Simulation summary

crystal & system & method & remark & ¹⁷O NMR quadrupolar coupling parameter C_Q [MHz] & electric field gradient asymmetry parameter \\
\hline
InGaZnO4 quenched into the amorphous state at 3 K ps⁻¹ & O atom (bonded to 1 In and 2 Ga; 2.71 Å from the defect) at interstitial H (charge -1; as a hydroxyl; nearest metals Ga at 2.2 Å, In at 2.5 Å, Zn at 2.6 Å, Ga at 2.7 Å and Ga at 2.8 Å) & r2SCAN meta-GGA & such values missed their lab check; a learned potential made the glass; it may ionize in a larger cell; metals trap two of the electrons, and in HSE06 such forms are almost never as stable as charge +1; includes a lasting rearrangement of the glass & 6.20 & 0.40 \\